We ran transition-state theory on ωB97M-V//r2SCAN+rVV10 on the reaction N-H* + Ru(EtCp)2 → N-Ru(EtCp)* + EtCpH (Ru(EtCp)2 = bis(ethylcyclopentadienyl)ruthenium) at a full inhibitor layer of phenol (bound by phenol → C6H5O* + H*; 1.7 per nm²), less one molecule per cell, on a-Si3N4 surface bearing 4.3 NH2 groups and 4.3 NH groups per nm² (lateral cell area 1.16 nm², under 10 Pa of gas) (remark: not checked against measurements; an unconfirmed saddle; its edge-sharing tetrahedra may be unusually reactive; one patch of a glass that a learned potential made; the slab has a lower form; with estimated vibrations) and found that its E_a(from adsorbed state, 250 °C) in the Arrhenius rate law is 2.76 eV, its log10(k/s⁻¹) from the adsorbed state at 250 °C is -13.7, its log10 of the rate constant of the reverse reaction in s⁻¹ at 250 °C is 8.3 and its log10 of the reactive sticking coefficient at 250 °C is -20.7.
We ran transition-state theory on r2SCAN+rVV10 on the reaction [C4H9S]* + SiH2(NEt2)2 → NEt2* + [C4H9S]SiH2(NEt2) (SiH2(NEt2)2 = bis(diethylamino)silane) at a full inhibitor layer of butanethiol (bound by BuSH → C4H9S* + ½ H2; 5.7 per nm²), less one molecule per cell, on bare Ru(0001) (1.57 nm² cell, gas at 10 Pa) (remark: not checked against measurements; from a constrained structure, not a true saddle; the final products' energy is unknown; with estimated vibrations) and found that its base-10 logarithm of the per-site net rate in s⁻¹ at 150 °C, assuming no competing reactions is -31.0, its base-10 logarithm of the per-site net rate in s⁻¹ at 250 °C, assuming no competing reactions is -25.7 and its base-10 logarithm of the per-site net rate in s⁻¹ at 350 °C, assuming no competing reactions is -22.1.
We ran r2SCAN+rVV10 on the reaction F* + MoOCl4 → Cl* + MoOFCl3 on F/TiN(111) (1 ML, adsorbed at the next-layer N sites) (0.93 nm² supercell) (remark: a structure isn't fully relaxed; other bonds change too; the product isn't quite the equation's) and found that its length of the Cl-Ti bond created by the reaction, measured in the product is 2.19 Å.
When the reaction [C4H9S]* + Mo(PhEt)2 → [C4H9S]Mo(PhEt)* + PhEt (Mo(PhEt)2 = bis(ethylbenzene)molybdenum) at a full inhibitor layer of butanethiol (bound by BuSH → C4H9S* + ½ H2; 6.1 per nm²), less one molecule per cell, on bare (110) face of tungsten (1.48 nm² supercell) is calculated with optB88-vdW//r2SCAN+rVV10 (remark: not checked against measurements; from a constrained structure, not a true saddle; the reference layer relaxed to a lower form), the reaction barrier from the adsorbed state is 5.76 eV.
When the reaction [C3H7O]* + Ru(EtCp)2 → EtCp* + [C3H7O]Ru(EtCp) (Ru(EtCp)2 = bis(ethylcyclopentadienyl)ruthenium) at a full inhibitor layer of isopropanol (bound by iPrOH → C3H7O* + ½ H2; 3.4 per nm²), less one molecule per cell, on bare (111) face of copper (1.48 nm² supercell) is calculated with optB88-vdW//r2SCAN+rVV10 (remark: not checked against measurements), the reaction energy including product desorption, relative to the separated reactants is 2.02 eV.
We ran transition-state theory on r2SCAN+rVV10 on the reaction Si-H* + MoO2Cl2 → Si-Cl* + MoHO2Cl on H-covered Si0.5Ge0.5(100)-(2×1) in which both atoms of every dimer carry one H each (lateral cell area 1.22 nm², under 10 Pa of gas) (remark: this method missed its lab check on sticking probabilities; one random arrangement of the alloy; with estimated vibrations) and found that its log10 of the prefactor of the reaction from the adsorbed state in s⁻¹ at 250 °C is 12.1 and its log10(k/s⁻¹) from the adsorbed state at 250 °C is 3.3.
When the reaction O-H* + HfCp(OMe)3 → O-Hf(C5H5)(OMe)2* + MeOH (HfCp(OMe)3 = (cyclopentadienyl)trimethoxohafnium) at a full inhibitor layer of aniline (bound by aniline + OH* → C6H6N* + H2O; 4.2 per nm²) on a-HfO2 with an OH site density of 6.7 sites/nm² (lateral cell area 1.19 nm², under 10 Pa of gas) is calculated with transition-state theory on r2SCAN+rVV10 (remark: not checked against measurements; a surface atom is drawn up, over an unknown barrier; an unconfirmed saddle; one patch of a glass that a learned potential made; with estimated vibrations), the log10 of the prefactor of the reaction from the adsorbed state in s⁻¹ at 250 °C is 7.3 and the log10(k/s⁻¹) from the adsorbed state at 250 °C is -14.1.
We ran HSE06-D3(BJ)//r2SCAN+rVV10 on the reaction N-H* + MoOCl4 → N-MoOCl3* + HCl on (101) surface of α-cristobalite SiO2 at a coverage of 4.9 NH2 nm⁻² (1.63 nm² supercell) (remark: r2SCAN+rVV10 missed its lab check on barriers; the slab has a lower form; the surface is metastable, as it has a lower form) and found that its reaction barrier from the adsorbed state is 0.74 eV and its energy of the transition state with respect to the separated reactants is -0.63 eV.